Task: estimate the r2SCAN+rVV10 result for Bi2CdSn (space group I-42d).
Answer: mean Bader charge (Cd) 0.26 e, mean Bader charge (Sn) 0.26 e and mean Bader charge (Bi) -0.26 e

Q: What does r2SCAN+rVV10 give for C7H5ONS (space group P2_1)?
A: The mean Bader charge (C) is 0.22 e, the mean Bader charge (H) is 0.16 e, the mean Bader charge (O) is -1.14 e, the mean Bader charge (N) is -1.32 e and the mean Bader charge (S) is 0.08 e.

Task: estimate the DFT-r2SCAN result for Fe2Ge2La (space group I4/mmm).
Answer: mean Bader charge (La) 1.48 e, mean Bader charge (Fe) 0.20 e and mean Bader charge (Ge) -0.94 e

Q: What does r2SCAN+rVV10 give for C6H10Cl6O2 (space group P21/c)?
A: The mean Bader charge (C) is 0.43 e, the mean Bader charge (H) is 0.08 e, the mean Bader charge (O) is -1.11 e and the mean Bader charge (Cl) is -0.19 e.

Task: estimate the DFT-r2SCAN result for Al3Cu2HfNiY2 (space group Amm2).
Answer: mean Bader charge (Y) 1.59 e, mean Bader charge (Hf) 1.40 e, mean Bader charge (Ni) -2.89 e, mean Bader charge (Cu) -1.81 e and mean Bader charge (Al) 0.64 e

Q: What does DFT-r2SCAN give for Fe2Ni (space group C2/m)?
A: The mean Bader charge (Fe) is 0.17 e and the mean Bader charge (Ni) is -0.33 e.

Q: What does DFT-r2SCAN give for Ga3Ir (space group P4_2/mnm)?
A: The mean Bader charge (Ir) is -1.30 e and the mean Bader charge (Ga) is 0.43 e.

Task: estimate the DFT-r2SCAN result for Sr3Pd2Pt7 (space group R-3m).
Answer: mean Bader charge (Sr) 1.41 e, mean Bader charge (Pd) -0.17 e and mean Bader charge (Pt) -0.56 e

Q: What does DFT-r2SCAN give for LaO6PtSr2 (space group P2_1/c)?
A: The mean Bader charge (Sr) is 1.62 e, the mean Bader charge (La) is 2.07 e, the mean Bader charge (Pt) is 1.82 e and the mean Bader charge (O) is -1.19 e.

Task: estimate the DFT-r2SCAN result for AlFe2Pd6 (space group Fmmm).
Answer: mean Bader charge (Fe) 0.78 e, mean Bader charge (Pd) -0.59 e and mean Bader charge (Al) 1.96 e

Q: What does DFT-r2SCAN give for VGe2 (space group Fddd)?
A: The mean Bader charge (V) is 0.81 e and the mean Bader charge (Ge) is -0.41 e.

Q: What does r2SCAN+rVV10 give for C28H22Cl4O4 (space group P-1)?
A: The mean Bader charge (C) is 0.12 e, the mean Bader charge (H) is 0.10 e, the mean Bader charge (O) is -1.21 e and the mean Bader charge (Cl) is -0.23 e.

Task: estimate the DFT-r2SCAN result for Ag2In9Y3 (space group Immm).
Answer: mean Bader charge (Y) 1.55 e, mean Bader charge (Ag) -0.61 e and mean Bader charge (In) -0.38 e

Task: estimate the r2SCAN+rVV10 result for AsBr6Cs2Li (space group Fm-3m).
Answer: mean Bader charge (Cs) 0.85 e, mean Bader charge (Li) 0.91 e, mean Bader charge (As) 1.09 e and mean Bader charge (Br) -0.62 e

Task: estimate the r2SCAN+rVV10 result for C6H4CuNO2 (space group Fdd2).
Answer: mean Bader charge (N) -1.32 e, mean Bader charge (H) 0.11 e, mean Bader charge (Cu) 0.70 e, mean Bader charge (C) 0.44 e and mean Bader charge (O) -1.24 e

Q: What does DFT-r2SCAN give for Bi3GaIn12 (space group P4/mmm)?
A: The mean Bader charge (In) is 0.08 e, the mean Bader charge (Ga) is -0.08 e and the mean Bader charge (Bi) is -0.31 e.

Q: What does DFT-r2SCAN give for SiSn2Ti6 (space group P-62m)?
A: The mean Bader charge (Ti) is 1.01 e, the mean Bader charge (Sn) is -1.79 e and the mean Bader charge (Si) is -2.50 e.

Task: estimate the DFT-r2SCAN result for Co13Fe4Y2 (space group R3m).
Answer: mean Bader charge (Y) 1.70 e, mean Bader charge (Fe) 0.09 e and mean Bader charge (Co) -0.29 e

Q: What does DFT-r2SCAN give for O6SYb2 (space group C2/c)?
A: The mean Bader charge (Yb) is 2.20 e, the mean Bader charge (S) is 4.11 e and the mean Bader charge (O) is -1.42 e.

Task: estimate the DFT-r2SCAN result for Nb8TaTi2 (space group C2/m).
Answer: mean Bader charge (Ti) 0.89 e, mean Bader charge (Ta) -0.29 e and mean Bader charge (Nb) -0.19 e

Q: What does DFT-r2SCAN give for Bi4Br2O5 (space group P2_1)?
A: The mean Bader charge (Bi) is 1.90 e, the mean Bader charge (O) is -1.24 e and the mean Bader charge (Br) is -0.71 e.

Q: What does DFT-r2SCAN give for Sn2V (space group P6_222)?
A: The mean Bader charge (V) is 0.77 e and the mean Bader charge (Sn) is -0.39 e.

Q: What does DFT-r2SCAN give for Y3Ni3Ir (space group Cmcm)?
A: The mean Bader charge (Y) is 1.55 e, the mean Bader charge (Ni) is -1.02 e and the mean Bader charge (Ir) is -1.60 e.

Q: What does r2SCAN+U give for F6KNiTl (space group P-31c)?
A: The mean Bader charge (K) is 0.92 e, the mean Bader charge (Tl) is 1.92 e, the mean Bader charge (Ni) is 1.49 e and the mean Bader charge (F) is -0.72 e.